DFT results

Crystal & Case & Functional & Remark & Shortest adsorbate–surface C–Zn distance [angstrom] & Shortest adsorbate–surface C–O distance [angstrom] & Maximum adsorption-induced C–C bond length change [angstrom] & Maximum change in C–H bond length upon adsorption [angstrom] \\
\hline
C2H4 adsorbed on the hydroxylated (0001) surface of wurtzite ZnO with 5.6 bridging OH per nm² & molecular adsorbate, areal density 0.92 nm⁻² & r2SCAN+rVV10 & the slab has an unscreened polarization field; a bond of the surface opens & 2.01 & 1.45 & 0.194 & 0.016 \\